Formula & Space group & Method & Result \\
\hline
Ni$_{15}$Zn$_{12}$Al$_2$As$_2$ & R$\bar{3}$m & DFT (r2SCAN) & atomic volume 12.5 A^3/atom \\
Re$_2$RuC & P$\bar{6}$m2 & DFT (r2SCAN) & heat of formation -0.03 eV atom⁻¹ \\